[r²SCAN+rVV10] cubic ThSb in #225, (1 0 0) surface plane, ThSb-terminated, with ThSb beneath: electron work function = 3.48 eV
[PBE0] CaF2 in Fm-3m, vacancy of Ca next to a vacancy of F: (0/−1) thermodynamic transition level above the valence band edge = 1.87 eV, (−1/−2) thermodynamic transition level above the valence band edge = 9.36 eV
[r²SCAN with HSE06 band edges] trigonal MgZnSeS in #156, Se on the S site (Se_S) (remark: Its formation energy is below zero at every Fermi level, so either the crystal takes up this defect in bulk, or a competing phase that would limit it isn't listed): no. of unpaired e⁻ (charge +1) = 1, no. of unpaired e⁻ (charge 0) = 0.00
[r²SCAN with HSE06 band edges] BaWO4-II, O-site C (C_O), 4e site (0.22, 0.73, 0.55) (remark: further charges may be stable): no. of unpaired e⁻ (charge +4) = 0.00, no. of unpaired e⁻ (charge +2) = 0.00, no. of unpaired e⁻ (charge +1) = 1, no. of unpaired e⁻ (charge 0) = 0.00, no. of unpaired e⁻ (charge -2) = 0.00
[HSE06] tetragonal AgAuF4 in #140, (1 0 0) surface plane, terminated by 2 F, with AgAu beneath, from the bulk band edges: electron affinity (EA) = 5.53 eV
[HSE06] Cd3Te2Se in Cc, F on Te's site, site 4a at 0.38 0.25 0.64 (remark: further charges may be stable): (+1/−1) thermodynamic transition level above the valence band edge = 1.45 eV, (+1/−1) thermodynamic transition level below the conduction band edge = 0.02 eV
[r2SCAN] hexagonal BaIr2Al9 in #191, single platinum impurity atom (remark: it replaces Ir; with a chemical potential of -3.04 eV for the replaced atom): enthalpy of dissolution of the solute from its elemental form = -2.83 eV
[HSE06] orthorhombic LaLuO3 in #62, La-site Zr (Zr_La): (+1/0) thermodynamic transition level above the valence band edge = 4.86 eV, (+1/0) thermodynamic transition level below the conduction band edge = 1.51 eV, (−2/−3) thermodynamic transition level above the valence band edge = 5.67 eV, (−2/−3) thermodynamic transition level below the conduction band edge = 0.69 eV
[HSE06] tetragonal Mg2SnSiAs4 in #82, (1 1 0) surface plane, MgSiAs2-terminated, with As beneath, from the bulk band edges: electron affinity (EA) = 3.76 eV
[DD-RSH-CAM] Heusler Ru2TiSn in Fm-3m, Sb on Sn's site (remark: further charges may be stable): (+1/0) thermodynamic transition level above the valence band edge = 0.42 eV, (+1/0) thermodynamic transition level below the conduction band edge = 0.00 eV
[r²SCAN+rVV10 with HSE06 band edges] cubic Ca2AuSb in #225, vacant Au site (Va_Au), at the chemical potential limit most favorable to the defect: midgap formation energy = 0.62 eV
[r²SCAN with HSE06 band edges] cubic Cu3N, Cu-site Ag (Ag_Cu), reservoirs: phases into which the host would decompose: midgap formation energy = 0.79 eV
[r²SCAN with HSE06 band edges] orthorhombic Pb3Li14Rb2O14 in No. 71, antisite rubidium on the lithium sublattice, 16o site at (0.23, 0.34, 0.13): no. of unpaired e⁻ (charge +2) = 0.00, no. of unpaired e⁻ (charge +1) = 1, no. of unpaired e⁻ (charge 0) = 0.00
[r2SCAN] tetragonal ThAu2Ge2 in #139, (1 0 3) surface plane, Au-terminated, with Ge beneath: specific surface energy = 0.49 J/m²
[r²SCAN with HSE06 band edges] 10H-SiC in #156, Si-site Ti (Ti_Si), defect on 1c at 2/3, 1/3, 0.9, in the growth limit where it forms most readily: midgap formation energy = 2.24 eV
[r2SCAN] wurtzite GaN, pair made of Ga-site Al and N-site F (Al_Ga–F_N): pairing energy (Al_Ga^0 + F_N^+2 -> (Al_Ga-F_N)^+2, energy released on pairing) = 0.01 eV, pairing energy (Al_Ga^0 + F_N^0 -> (Al_Ga-F_N)^0, energy released on pairing) = 0.24 eV
[r2SCAN] trigonal Co2Ga3 in #164, (10-10) surface plane, terminated by a half layer of Ga, with CoGa beneath: electron work function = 4.35 eV
[r²SCAN with HSE06 band edges] MgSn2O3 in Pnma, Sn vacancy, site 4c at 0.36 0.25 0.83: (0/−1) thermodynamic transition level above the valence band edge = 0.04 eV, (0/−1) thermodynamic transition level below the conduction band edge = 1.59 eV, (−1/−2) thermodynamic transition level above the valence band edge = 0.15 eV, (−1/−2) thermodynamic transition level below the conduction band edge = 1.47 eV
[PBE0] monoclinic HfO2 in P21/c, N on O's site next to Si on Hf's site (remark: the host may rearrange around N_O(+3)): pairing energy (N_O^+3 + Si_Hf^0 -> (N_O-Si_Hf)^+3, energy released on pairing) = 2.82 eV
[r²SCAN on a learned potential's paths] tetragonal Ba2Nb5O9 in #123, Va_O migration, path: the easiest that leads in all three directions: migration energy for three-dimensional diffusion = 3.14 eV
[r²SCAN+rVV10 with HSE06 band edges] orthorhombic InAl4Sb5 in #44, vacant In site (Va_In) (remark: further charges may be stable): ZPL (h⁺ capture at q = -3) = 0.96 eV, relaxation energy for hole capture in charge state -3 = 0.09 eV, luminescence band maximum for radiative capture of a hole by the defect with charge -3 = 0.86 eV, spectral width of the emission at T = 300 K (h⁺ capture, initial q = -3) = 0.16 eV
[r²SCAN+rVV10 with HSE06 band edges] chalcopyrite-ordered Ga2SbAs, Ga-site Tb (Tb_Ga), at the chemical potential limit most favorable to the defect: formation energy E_f of the defect with charge 0 for a Fermi level at the top of the valence band = 2.38 eV, formation energy E_f of the defect with charge -1 for a Fermi level at the top of the valence band = 4.15 eV
[r2SCAN] tetragonal Ti2MoSn in #123, (1 0 0) surface plane, terminated by a half layer of MoSn, with 2 Ti beneath: specific surface energy = 2.06 J/m²
[r²SCAN with HSE06 band edges] orthorhombic ZrO2 in #29, Co interstitial defect (Co_i) (remark: further charges may be stable): PL band width W(300 K) for electron capture by the +2 state = 0.70 eV